Computed values

Pd impurity in RhSi (space group Pnma, No. 62) (rich limits set by the pure elements or spontaneous vacancies, ignoring other compounds) was studied in r²SCAN (remark: not checked against measurements), where its equilibrium activation energy of diffusion as an interstitial, from its most stable site (Rh-rich) equals 2.96 eV and its equilibrium activation energy of diffusion as an interstitial, from its most stable site (Si-rich) equals 4.65 eV. Mo impurity in Nb₄N₃ (space group I4/mmm, No. 139) (rich limits set by the pure elements or spontaneous vacancies, ignoring other compounds) was studied in PBEsol on r2SCAN geometries (remark: not checked against measurements; this route is in doubt), where its equilibrium activation energy of diffusion as an interstitial, from its most stable site (Nb-rich) equals 9.00 eV and its equilibrium activation energy of diffusion as an interstitial, from its most stable site (N-rich) equals 11.03 eV. Dissolved Cr in Ta (space group Im-3m) was studied in RPBE on r2SCAN geometries (remark: the same calculation in r2SCAN missed its lab check), where its equilibrium activation energy of diffusion as an interstitial, from its most stable site equals 3.43 eV. Within r²SCAN, Re impurity in ZrN (space group Fm3̄m, No. 225) (rich limits set by the pure elements or spontaneous vacancies, ignoring other compounds) (remark: not checked against measurements) is found to have an equilibrium activation energy of diffusion as an interstitial, from its most stable site (Zr-rich) of 6.65 eV and an equilibrium activation energy of diffusion as an interstitial, from its most stable site (N-rich) of 8.87 eV. Within RPBE on r2SCAN geometries, Fe impurity in HfN (space group Fm3̄m, No. 225) (rich limits set by the pure elements or spontaneous vacancies, ignoring other compounds) (remark: not checked against measurements) is found to have an equilibrium activation energy of diffusion as an interstitial, from its most stable site (Hf-rich) of 4.63 eV and an equilibrium activation energy of diffusion as an interstitial, from its most stable site (N-rich) of 5.39 eV. Within optB86b-vdW on r2SCAN geometries, Cd impurity in TiSi (space group Pnma, No. 62) (rich limits set by the pure elements or spontaneous vacancies, ignoring other compounds) (remark: not checked against measurements) is found to have an equilibrium activation energy of diffusion as an interstitial, from its most stable site (Ti-rich) of 6.77 eV and an equilibrium activation energy of diffusion as an interstitial, from its most stable site (Si-rich) of 5.56 eV. Within RPBE on r2SCAN geometries, In impurity in TaN (space group P6̄m2, No. 187) (rich limits set by the pure elements or spontaneous vacancies, ignoring other compounds) (remark: not checked against measurements) is found to have an equilibrium activation energy of diffusion as an interstitial, from its most stable site (Ta-rich) of 13.23 eV and an equilibrium activation energy of diffusion as an interstitial, from its most stable site (N-rich) of 15.12 eV. V impurity in IrO₂ (space group P4₂/mnm, No. 136) (rich limits set by the pure elements or spontaneous vacancies, ignoring other compounds) was studied in optB86b-vdW on r2SCAN geometries (remark: not checked against measurements), where its equilibrium activation energy of diffusion as an interstitial, from its most stable site (Ir-rich) equals 4.71 eV and its equilibrium activation energy of diffusion as an interstitial, from its most stable site (O-rich) equals 7.55 eV. Within PBEsol on r2SCAN geometries, Cr impurity in RuSi (space group Pm3̄m, No. 221) (rich limits set by the pure elements or spontaneous vacancies, ignoring other compounds) (remark: not checked against measurements; this route is in doubt) is found to have an equilibrium activation energy of diffusion as an interstitial, from its most stable site (Ru-rich) of 6.54 eV and an equilibrium activation energy of diffusion as an interstitial, from its most stable site (Si-rich) of 7.47 eV. Dissolved Zn in TiB2 (space group P6/mmm) (rich limits set by the pure elements or spontaneous vacancies, ignoring other compounds) was studied in optB86b-vdW on r2SCAN geometries (remark: not checked against measurements; may not be converged with the cell's size; this route is in doubt), where its equilibrium activation energy of diffusion as an interstitial, from its most stable site (Ti-rich) equals 8.09 eV and its equilibrium activation energy of diffusion as an interstitial, from its most stable site (B-rich) equals 8.85 eV. Within r²SCAN, In impurity in TaC (space group Fm3̄m, No. 225) (rich limits set by the pure elements or spontaneous vacancies, ignoring other compounds) (remark: not checked against measurements) is found to have an equilibrium activation energy of diffusion as an interstitial, from its most stable site (Ta-rich) of 12.00 eV and an equilibrium activation energy of diffusion as an interstitial, from its most stable site (C-rich) of 12.63 eV. Within PBEsol on r2SCAN geometries, Na impurity in ZrC (space group Fm3̄m, No. 225) (rich limits set by the pure elements or spontaneous vacancies, ignoring other compounds) (remark: not checked against measurements) is found to have an equilibrium activation energy of diffusion as an interstitial, from its most stable site (Zr-rich) of 2.74 eV and an equilibrium activation energy of diffusion as an interstitial, from its most stable site (C-rich) of 3.71 eV.